Calculated properties

1. InGaZnO4 (amorphous), Zn atom (bonded to 4 O; 3.65 Å from the defect) at an O vacancy (charge +2; the missing O was bonded to 1 In, 1 Ga and 1 Zn; nearest metals Zn at 2.3 Å, In at 2.6 Å, Ga at 2.7 Å, Zn at 3.2 Å and In at 3.4 Å): LAK on r²SCAN geometries (remark: such values missed their lab check; a learned potential made the glass) ⁶⁷Zn quadrupole coupling constant (C_Q) 16.2 MHz